First-principles data

## Mo3 V1 in Fm-3m, #225, under an applied pressure of 2.5 GPa
r²SCAN results
volume: 14.9 Å³ per atom

## Al1 B1 Mn1 in Cmmm, #65
MACE-MPA-0 (machine-learned potential) results
remark: without LO-TO splitting
top optical phonon: 838 cm⁻¹

## Ba6Bi3N2 in I4/mmm, +2% uniaxial strain along [110]
vdW-DF2 results
density of states within about 0.4 eV of the Fermi level: 1.241 states/eV per atom

## orpiment (As2S3) in P21/c, #14
TM results
calculated smallest direct gap: 2.228 eV
measured: As2S3 (phase not stated): smallest direct gap 2.9 eV (single crystal, optical absorption and reflectivity)